Simulation summary

r2SCAN+rVV10 gives SnZn₂HgS₄ (P4̄2m, no. 111) (remark: doubtful: it includes the strain energy of another functional's geometry) a SnHg₃S₄–SnZn₃S₄ mixing energy (P4̄3m endmembers as reference) of -9.624 meV/atom.